Simulation summary

revPBE+D3 run on SrBi2Nb2O9 (Cmc21) finished: highest Γ-point phonon frequency including LO-TO splitting = 864 cm⁻¹
r²SCAN+D3 run on wittichenite (BiCu3S3) finished: highest Γ-point phonon frequency including LO-TO splitting = 361 cm⁻¹
PBEsol+U, on the crystal relaxed again in that, with a U of 6.2 eV on Ni and 6.2 eV on W run on NiWO4 (P2/c) finished: highest Γ-point phonon frequency including LO-TO splitting = 885 cm⁻¹
PBE0 run on rock-salt BaSe finished: highest Γ-point phonon frequency including LO-TO splitting = 172 cm⁻¹, Γ-point LO phonon wavenumber = 172 cm⁻¹; vs measured: zone-centre LO phonon 156 cm⁻¹
PBE run on Bi2MnTe4 (R-3m) finished: highest Γ-point phonon frequency including LO-TO splitting = 145 cm⁻¹
r²SCAN+D4 run on diamond cubic Si (Fd-3m) finished: highest Γ-point phonon frequency including LO-TO splitting = 523 cm⁻¹; vs measured: zone-centre LO phonon 520 cm⁻¹ (Raman scattering)
r²SCAN0 run on zinc-blende SZn (F-43m) finished: highest Γ-point phonon frequency including LO-TO splitting = 355 cm⁻¹, Γ-point LO phonon wavenumber = 355 cm⁻¹; vs measured: zone-centre LO phonon 351 cm⁻¹ (zincblende, Raman)
r2SCAN run on ErO4P (I41/amd) finished: highest Γ-point phonon frequency including LO-TO splitting = 1191 cm⁻¹
LDA run on GdFeO3-type O3TiY (remark: the same as without the splitting, since it is a metal in LDA) finished: highest Γ-point phonon frequency including LO-TO splitting = 589 cm⁻¹
r²SCAN0 run on SiP2O7 (Pa-3) finished: highest Γ-point phonon frequency including LO-TO splitting = 1408 cm⁻¹
r²SCAN+D3 run on sulvanite Cu3S4V finished: highest Γ-point phonon frequency including LO-TO splitting = 461 cm⁻¹
r2SCAN run on zero-dimensional perovskite Br6Cs4Pb finished: highest Γ-point phonon frequency including LO-TO splitting = 126 cm⁻¹
PBE+D3 run on cubic perovskite CoF3Rb finished: highest Γ-point phonon frequency including LO-TO splitting = 431 cm⁻¹
revPBE run on cubic diamond (C) finished: highest Γ-point phonon frequency including LO-TO splitting = 1281 cm⁻¹; vs measured: zone-centre LO phonon 1331 cm⁻¹ (diamond, Raman)
B3LYP run on Ca(OH)2 (P-3m1) finished: highest Γ-point phonon frequency including LO-TO splitting = 3840 cm⁻¹
PBEsol, harmonic, on the crystal relaxed again in that run on spinel Co3O4 finished: highest Γ-point phonon frequency including LO-TO splitting = 643 cm⁻¹
PBEsol run on 3C-GaP finished: highest Γ-point phonon frequency including LO-TO splitting = 389 cm⁻¹, Γ-point LO phonon wavenumber = 389 cm⁻¹; vs measured: zone-centre LO phonon 403 cm⁻¹ (300 K, Raman)
revPBE+D3 run on cryolite-type F6K3Y (P21/c) finished: highest Γ-point phonon frequency including LO-TO splitting = 445 cm⁻¹
B3LYP run on NNaO2 (Imm2) finished: highest Γ-point phonon frequency including LO-TO splitting = 1414 cm⁻¹
HSEsol run on rock-salt SnTe (Fm-3m) finished: highest Γ-point phonon frequency including LO-TO splitting = 114 cm⁻¹, Γ-point LO phonon wavenumber = 114 cm⁻¹; vs measured: zone-centre LO phonon 17.2 meV (rock salt, 4 K)
PBE0 run on cubic Ag2MoO4 finished: highest Γ-point phonon frequency including LO-TO splitting = 918 cm⁻¹
r²SCAN, harmonic run on Ba2YCu3O7 (Pmmm) (remark: the same as without the splitting, since it is a metal in r²SCAN) finished: highest Γ-point phonon frequency including LO-TO splitting = 576 cm⁻¹
LDA run on delta-NTi (remark: the same as without the splitting, since it is a metal in LDA) finished: highest Γ-point phonon frequency including LO-TO splitting = 553 cm⁻¹
revPBE+D3 run on delafossite CuInO2 finished: highest Γ-point phonon frequency including LO-TO splitting = 686 cm⁻¹